formula, symmetry, system, theory, remark, result
Cs4MnAs2S8, P-1, "(001) surface, ending in Cs over 2 S", r2SCAN+rVV10, -, local moment on the manganese atoms nearest the surface 4.39 Bohr magnetons
tetragonal Ti2Pd2AlSb, "I-42d, No. 122", H interstitial (H_i), HSE06, -, trap level E_t − E_v (1+/0) 0.75 eV; trap depth E_c − E_t (1+/0) 0.11 eV; trap level E_t − E_v (0/1-) 0.85 eV; trap depth E_c − E_t (0/1-) 0.02 eV
monoclinic BaTeO4, "P21/c, No. 14", -, r2SCAN, -, formation energy from the elements -1.95 eV/atom
triclinic Li8Ta2O9, "P-1, No. 2", "H interstitial (H_i), optimal growth conditions for forming the defect", r2SCAN with HSE06 band edges, -, defect formation enthalpy with the Fermi energy at midgap 0.81 eV
Rb2Te3, Pnma, "O on Te's site, site 4c at 0.24 0.25 0.78, in the growth that favours it most", r2SCAN+rVV10 with HSE06 band edges, further charges may be stable, defect formation enthalpy with the Fermi energy at midgap 1.23 eV
monoclinic Cu2HgSiTe3S, "Cm, No. 8", Si-site vacancy (V_Si), r2SCAN+rVV10 with HSE06 band edges, -, 300 K emission peak width (FWHM) for capture of a VBM hole by the +1 charge state 0.21 eV
ZnS, P3m1, "P on S's site, site 1a at 0 0 0.09", r2SCAN with HSE06 band edges, -, no. of unpaired electrons for defect charge +1 0.00; no. of unpaired electrons for defect charge 0 1; no. of unpaired electrons for defect charge -1 0.00
Ba2WO3F4, Cc, "Ba vacancy, site 4a at 0 0.12 0", r2SCAN with HSE06 band edges, -, no. of unpaired electrons for defect charge +3 1; no. of unpaired electrons for defect charge +2 0.00; no. of unpaired electrons for defect charge -1 1; no. of unpaired electrons for defect charge -2 0.00
triclinic SnSO4 (011) surface, "P-1, No. 2", "Sn-terminated, with 2 O beneath", r2SCAN+rVV10, -, γ_surf 0.32 J/m^2
rutile TiO2, "P42/mnm, No. 136", vacancy-H pair (V_Ti–H_i), HSE06, sensitive to the host's soft mode; the host may rearrange around v_Ti–H_i(0); the host may rearrange around v_Ti(0), E_b (> 0 is attractive) for neutral defects 2.29 eV
orthorhombic Hg2BeTe3 (110) surface, "Cmc21, No. 36", "Te-terminated, with HgBeTe beneath, from the bulk band edges", r2SCAN+rVV10, -, CBM depth below vacuum 4.29 eV
tetragonal Sr4As2O, "I4/mmm, No. 139", "interstitial As (As_i), optimal growth conditions for forming the defect", r2SCAN+rVV10 with HSE06 band edges, -, defect formation enthalpy with the Fermi energy at midgap 1.06 eV